First-principles data

## Sb2Te3, recoiling Sb atom, tetradymite structure, bonded to 6 Te, 140-atom cell at 0 K, at r2SCAN+rVV10's lattice, kicked about 3° off [000-1], 49° from pointing at a bonded neighbour, on a line that passes 2.3 Å from the Sb atom 4.0 Å ahead, one trajectory after a recoil of 5.76 eV
RPBE on r2SCAN geometries results
remark: not checked against measurements
maximum potential energy along the trajectory relative to the perfect crystal: 4.69 eV

## ordered In$_{0.5}$Ga$_{0.5}$As, primary knock-on gallium atom, CuAu-ordered zinc blende structure, bonded to 4 As, 144-atom cell at 0 K, kicked along [0.33 -1 -0.5], 25° from pointing at a bonded neighbour, on a line that passes 1.0 Å from the As atom 2.3 Å ahead, one trajectory after a recoil of 11.9 eV
r2SCAN molecular dynamics results
potential energy relative to the perfect crystal at 57.13 fs: 5.31 eV
potential energy relative to the perfect crystal at 90.4 fs: 7.88 eV
potential energy relative to the perfect crystal at 131.74 fs: 9.31 eV
potential energy relative to the perfect crystal at 199.24 fs: 9.60 eV
potential energy relative to the perfect crystal at 290.06 fs: 6.11 eV
potential energy relative to the perfect crystal at 436.63 fs: 7.09 eV